DFT results

crystal, case, theory, remark, static dielectric constant perpendicular to c at fixed strain, "ε_zz (static, z ∥ c) at constant strain"
wurtzite GaN with 8.33% Sr and 8.33% Zr on the cation sublattice, "relaxed lattice parameters and positions (zero stress), one Ga40Sr4Zr4N48 SQS, no configurational averaging", r2SCAN, not checked against measurements, 11.09, 13.01